Computed values

Cs3MgBr4Cl [I4/mcm] was studied in r²SCAN, where its computed least direct gap equals 4.82 eV. CdCr2Te4 [Fd-3m] was studied in HSE, where its band gap by HSE06 equals 0.38 eV. Within r²SCAN, ScZr7Co16In8 [Fm-3m] is found to have a volume of 15.6 Å³/atom. Fe2CoOs [Fm-3m] was studied in r2SCAN+rVV10, where its formation energy equals 0.08 eV/atom. vanadium(III) oxyfluoride (VOF) [P21/c] was studied in r²SCAN, where its density equals 4.72 g/cm³, its energy above competing phases equals 41 meV/atom and its cohesive energy equals 5.73 eV/atom. Experiment gives VOF (rutile, P42/mnm) a density of 4.46 g/cm³ (directly observed density). Within r2SCAN+U, BaNiF5 [Immm] is found to have a magnetic moment of 0.00 μB/atom. Within r²SCAN, olivine-type Mn2SiS4 is found to have a computed band gap of 1.43 eV. stannite Cu2ZnSiTe4 [I-42m] was studied in HSEsol, where its computed least direct gap equals 1.18 eV, its computed band gap with spin-orbit coupling equals 0.86 eV, its density equals 5.84 g/cm³ and its energy above competing phases equals -8 meV/atom. Experiment gives Cu2ZnSiTe4 (I-42m) a band gap of 1.47 eV (stannite, 300 K, direct) and a density of 5.77 g/cm³ (stannite, 300 K, X-ray). Mn2FeSbO6 [R3] was studied in r2SCAN+U, where its formation energy equals -1.83 eV/atom. Lu2ZnPtO6 [P21/c] was studied in r²SCAN, where its formation energy equals -2.45 eV/atom. Within HSEsol, Na2TeBr6 [P-31m] is found to have a computed least direct gap of 3.27 eV and a density of 3.60 g/cm³. MgZrCu2 [Fm-3m] was studied in GGA-PBE, where its density equals 6.17 g/cm³, its energy above competing phases equals -34 meV/atom, its cohesive energy equals 3.88 eV/atom and its states at Fermi level equals 0.43 per eV per atom. Hf2Zr3Au3B [P63/mcm] was studied in GGA-PBE, where its volume equals 18.9 Å³/atom. Within r²SCAN, LiLaGdSbTe2 [Cmcm] is found to have a formation energy of -1.46 eV/atom. CaAcV2O6 [Pmn21] was studied in r²SCAN, where its magnetic moment equals 0.00 μB/atom. Within r²SCAN, CaBeVN3 [P21/c] is found to have a volume of 11.2 Å³/atom.